Simulation summary

gas-phase dissociative electron attachment e⁻ + Hf(MeCp)(NMe2)2 → Hf(MeCp)(NMe2)⁻ + NMe2 / B2GP-PLYP-D3(BJ)//ωB97X-D3(BJ) (remark: not checked against measurements; spin-contaminated) / thermochemical onset at 0 K: 3.75 eV
the gas-phase dissociative electron attachment e⁻ + Sc(NH2)2 → Sc(NH2)⁻ + NH2 / CCSD(T)//ωB97X-D3(BJ) (remark: not checked against measurements) / thermochemical onset at 0 K: 3.48 eV
the gas-phase ion-pair formation e⁻ + HfCl(NH2)2 → Hf(NH2)2⁺ + Cl⁻ + e⁻ / B2GP-PLYP-D3(BJ)//ωB97X-D3(BJ) (remark: not checked against measurements) / thermochemical onset at 0 K: 7.96 eV
gas-phase ion-pair formation e⁻ + Mo(MeCp)(CO)2(NO) → Mo(MeCp)(CO)2⁺ + NO⁻ + e⁻ / ωB97M-V//ωB97X-D3(BJ) (remark: not checked against measurements; far from the other functionals; a ground state's spin is unsure) / thermochemical onset at 0 K: 9.66 eV
dissociative (e,2e) reaction of gas-phase BHF2 leading to neutral BF2 and the H⁺ ion / ωB97M-V//ωB97X-D3(BJ) (remark: not checked against measurements) / thermochemical onset at 0 K: 18.12 eV
ReCl⁻ + Cl dissociation channel of electron attachment to an isolated ReCl2 molecule / r2SCAN-D4//ωB97X-D3(BJ) (remark: not checked against measurements) / thermochemical onset at 0 K: 3.18 eV
the gas-phase dissociative ionization e⁻ + InMe3(NH3) → InMe2(NH3)⁺ + CH3 + 2 e⁻ / PBE0-D3(BJ)//ωB97X-D3(BJ) (remark: not checked against measurements) / thermochemical onset at 0 K: 7.74 eV
gas-phase dissociative electron attachment e⁻ + SiMe(OMe)2 → Si(OMe)2 + CH3⁻ / r2SCAN-D4//ωB97X-D3(BJ) (remark: not checked against measurements) / thermochemical onset at 0 K: 1.92 eV
gas-phase ion-pair formation e⁻ + InCl(NMe2)2 → InCl(NMe2)⁺ (as loosely held pieces) + NMe2⁻ + e⁻ / PBE0-D3(BJ)//ωB97X-D3(BJ) (remark: not checked against measurements) / thermochemical onset at 0 K: 7.04 eV
the gas-phase dissociative ionization e⁻ + Si(NMe2)3(OH) → Si(NMe2)2(OH)⁺ + NMe2 + 2 e⁻ / B2GP-PLYP-D3(BJ)//ωB97X-D3(BJ) (remark: not checked against measurements) / thermochemical onset at 0 K: 9.58 eV
the gas-phase dissociative electron attachment e⁻ + SeOF3 → SeF3⁻ + O / B2GP-PLYP-D3(BJ)//ωB97X-D3(BJ) (remark: not checked against measurements) / thermochemical onset at 0 K: -0.61 eV
dissociation of an isolated TiBr4 molecule into TiBr3 and Br⁻ upon capture of a free electron / r2SCAN-D4//ωB97X-D3(BJ) (remark: not checked against measurements) / thermochemical onset at 0 K: 0.19 eV
gas-phase dissociative ionization e⁻ + HfCp2F2 → HfCpF2⁺ + Cp + 2 e⁻ / PBE0-D3(BJ)//ωB97X-D3(BJ) (remark: not checked against measurements) / thermochemical onset at 0 K: 10.61 eV
gas-phase ion-pair formation e⁻ + tBuOH → CH3C(CH2)(CH3)OH⁺ (rearranged) + H⁻ + e⁻, parent molecule: tert-butanol / ωB97M-V//ωB97X-D3(BJ) (remark: not checked against measurements) / thermochemical onset at 0 K: 9.33 eV
gas-phase ZnCl⁺ production via e⁻ + Zn(GeH3)Cl → ZnCl⁺ + GeH3 + 2e⁻ / r2SCAN-D4//ωB97X-D3(BJ) (remark: not checked against measurements) / thermochemical onset at 0 K: 12.01 eV
gas-phase dissociative electron attachment e⁻ + SiH3(CH2SiMe3) → SiH3⁻ + CH2SiMe3 / PBE0-D3(BJ)//ωB97X-D3(BJ) (remark: not checked against measurements) / thermochemical onset at 0 K: 2.31 eV